In2BSbAs2 (space group Imm2), uniaxially strained by -0.5% along [100] by DFT-r2SCAN -> longest As bond length in the first coordination shell 2.601 angstrom, mean lateral strain ε_lat 0.116 %
C4H4As8 (space group P2_1/c), under 6 GPa by r2SCAN+D3(BJ) -> longest As bond length in the first coordination shell 2.721 angstrom, (V − V0)/V0 -19.41 %